| formula | symmetry | case | method | remark | ⁷³Ge A-tensor principal component with the smallest absolute value [MHz] | intermediate-magnitude principal value of the ⁷³Ge hyperfine tensor [MHz] | principal ⁷³Ge HFCC of greatest magnitude [MHz] |
|---|---|---|---|---|---|---|---|
| diamond-cubic germanium | Fd-3m, No. 227 | vacancy-Bi pair (Vac_{Ge}–Bi_{Ge}), at the measured lattice, charge 0, spin 1/2, about Cs symmetry, nucleus: Ge with 3 Ge at 2.44 to 2.45 Å and 1 Bi at 2.76 Å, 4.58 Å from the atom with the most spin, mean of 2 alike | HSE | probably depends on the cell's size; sensitive to the k-mesh; the isotropic part lacks core polarization | -4.79 | -4.95 | -11.5 |